Simulation summary

Crystal  Symmetry  Case  measured  Theory  Result
MgW2O6  P42/mnm  (100) surface  -  r2SCAN  surface energy 1.02 J/m2
wurtzite magnesium telluride  -  -  band gap = 3.49 eV (β, wurtzite, direct)  evGW0  calculated band gap 4.24 eV
GaAl<sub>3</sub>As<sub>4</sub>  P-43m, #215  -  -  AMSET without the carriers' screening of phonons (r2SCAN's bands fitted to HSE06's, with spin-orbit coupling)  share of polar phonons in the pure crystal's scattering of holes at 900 K 85 %; ratio of the best axis's peak power factor with holes at 900 K by AMSET to the worst axis's at that doping 1.0; peak power factor with holes at 900 K by AMSET along the best axis 49.7 μW/(cm K²); conductivity with 10¹⁹ holes per cm³ at 900 K by AMSET 44 S/cm; mobility with 10¹⁹ holes per cm³ at 900 K by AMSET 27 cm²/(V s)
Li2CdSi  P63/mmc  (0001) surface  -  r2SCAN+rVV10  work function 2.51 eV
RaPbF<sub>6</sub>  P2<sub>1</sub>/c, #14  -  -  r2SCAN  formation energy -2.94 eV/atom
Zr<sub>3</sub>O<sub>4</sub>S<sub>2</sub>  I4/mmm, #139  temperature: 300  -  Boltzmann equation in PET-MAD, on a structure that the potential relaxed and DFT didn't  mean lattice thermal conductivity at 300 K by the Boltzmann equation in a learned potential 9.95 W/(m K); lattice thermal conductivity in its best direction at 300 K by the Boltzmann equation in a learned potential 12.21 W/(m K); lattice thermal conductivity in its worst direction at 300 K by the Boltzmann equation in a learned potential 5.42 W/(m K); ratio of the best direction's lattice thermal conductivity to the worst's at 300 K by the Boltzmann equation in a learned potential 2.25; mean lattice thermal conductivity with one isotope of each element at 300 K by the Boltzmann equation in a learned potential 10.09 W/(m K); mean width of the phonons, as a share of their frequency, at 300 K by the Boltzmann equation in a learned potential 1.97 %
LiW2O6  P42/mnm  -  -  r2SCAN  bulk modulus 130 GPa
PtGeS  Pca21  -  -  r2SCAN  magnetic moment 0.00 μB/atom
HfTi<sub>3</sub>Ir<sub>4</sub>GeSb<sub>3</sub>  R3m, #160  -  -  r2SCAN  bulk modulus 169 GPa
strontium peroxide  Cmce, #64  -  -  rev-vdW-DF2  magnetic moment 0.00 μB/atom
Cs2Au2Cd  Immm  (100) surface  -  r2SCAN+rVV10  work function 1.83 eV
Sc5PS4  I4/m  spin-orbit: if heavy  -  phonons alone in r2SCAN, at 300 K  phonon-limited resistivity at 300 K in r2SCAN, with any correction for spin-orbit coupling 23.81 μΩ cm; mean free path of electrons at 300 K in r2SCAN, with any correction for spin-orbit coupling 4.7 nm
LaZrN<sub>2</sub>  R-3m, #166  -  -  r2SCAN  magnetic moment 0.00 μB/atom
HgTe<sub>5</sub>  P3<sub>2</sub>21, #154  -  -  r2SCAN  formation energy -0.05 eV/atom
bixbyite-type alumina  -  -  Al2O3 (corundum, R-3c): formation enthalpy = -1675.7 kJ/mol (298 K, internally consistent dataset, optimised value)  r2SCAN  formation energy -3.27 eV/atom
B<sub>2</sub>P<sub>2</sub>H<sub>7</sub>F<sub>3</sub>  P1, #1  -  -  HSE06  calculated least direct gap 6.94 eV